Calculated properties

We ran r2SCAN meta-GGA on Al2Ti6Zn (C2/m) and found that its 3d-projected electron count per Ti site in the occupied bands is 3.0, its centre of gravity of the occupied Ti 3d states with respect to the Fermi energy is -1.32 eV, its 3d-projected electron count per Zn site in the occupied bands is 9.9, its centre of gravity of the occupied Zn 3d states with respect to the Fermi energy is -7.34 eV, its 3p-projected electron count per Al site in the occupied bands is 2.6 and its centre of gravity of the occupied Al 3p states with respect to the Fermi energy is -2.63 eV.
We ran r2SCAN meta-GGA on Pd5SnTi6 (Cmmm) and found that its 5p-projected electron count per Sn site in the occupied bands is 3.2 and its centre of gravity of the occupied Sn 5p states with respect to the Fermi energy is -3.47 eV.
We ran r2SCAN meta-GGA on Pb4VO5(BO3) (P21/c) and found that its 6s-projected electron count per Pb site in the occupied bands is 1.8, its occupied Pb 6s band center relative to the valence band maximum is -5.50 eV, its 6p-projected electron count per Pb site in the occupied bands is 1.0, its occupied Pb 6p band center relative to the valence band maximum is -2.94 eV, its 3d-projected electron count per V site in the occupied bands is 3.0 and its occupied V 3d band center relative to the valence band maximum is -3.44 eV.
We ran r2SCAN meta-GGA on NbPdTi (P-3m1) and found that its 3d-projected electron count per Ti site in the occupied bands is 2.8, its centre of gravity of the occupied Ti 3d states with respect to the Fermi energy is -1.60 eV, its 4d-projected electron count per Nb site in the occupied bands is 4.4, its centre of gravity of the occupied Nb 4d states with respect to the Fermi energy is -1.77 eV, its 4d-projected electron count per Pd site in the occupied bands is 9.1 and its centre of gravity of the occupied Pd 4d states with respect to the Fermi energy is -3.58 eV.
We ran r2SCAN meta-GGA on Ga3MnPt4Y2 (P-4m2) and found that its 4d-projected electron count per Y site in the occupied bands is 1.9, its centre of gravity of the occupied Y 4d states with respect to the Fermi energy is -2.80 eV, its 3d-projected electron count per Mn site in the occupied bands is 5.5, its centre of gravity of the occupied Mn 3d states with respect to the Fermi energy is -3.20 eV, its 5d-projected electron count per Pt site in the occupied bands is 9.0 and its centre of gravity of the occupied Pt 5d states with respect to the Fermi energy is -3.85 eV.
We ran r²SCAN+rVV10 on Ca6As2PS (P21/c) and found that its 3p-projected electron count per S site in the occupied bands is 5.4 and its centre of gravity of the occupied S 3p states with respect to the Fermi energy is -4.75 eV.
We ran r²SCAN+U+rVV10 on F2TeV (P2/c) and found that its 2p-projected electron count per F site in the occupied bands is 5.6 and its centre of gravity of the occupied F 2p states with respect to the Fermi energy is -6.66 eV.
We ran r2SCAN meta-GGA on Zr5CuBi3 (P63/mcm) and found that its 6p-projected electron count per Bi site in the occupied bands is 3.5 and its centre of gravity of the occupied Bi 6p states with respect to the Fermi energy is -3.63 eV.
When GaBO3 (Pnma) is calculated with r2SCAN meta-GGA, the 4s-projected electron count per Ga site in the occupied bands is 0.5, the occupied Ga 4s band center relative to the valence band maximum is -6.74 eV, the 4p-projected electron count per Ga site in the occupied bands is 0.8, the occupied Ga 4p band center relative to the valence band maximum is -4.55 eV, the 2p-projected electron count per B site in the occupied bands is 1.0 and the occupied B 2p band center relative to the valence band maximum is -4.93 eV.
When Am2O7Sn2 (Fd-3m) is calculated with r2SCAN meta-GGA, the 5p-projected electron count per Sn site in the occupied bands is 0.9, the occupied Sn 5p band center relative to the valence band maximum is -5.66 eV, the 2p-projected electron count per O site in the occupied bands is 4.9 and the occupied O 2p band center relative to the valence band maximum is -4.21 eV.
We ran r²SCAN+U on O6SbV2 (P4_2nm) and found that its 2p-projected electron count per O site in the occupied bands is 5.0 and its occupied O 2p band center relative to the valence band maximum is -4.52 eV.
We ran r2SCAN meta-GGA on AgBaF6Tl (P312) and found that its 5p-projected electron count per Ba site in the occupied bands is 5.9, its occupied Ba 5p band center relative to the valence band maximum is -10.84 eV, its 2p-projected electron count per F site in the occupied bands is 5.7 and its occupied F 2p band center relative to the valence band maximum is -3.53 eV.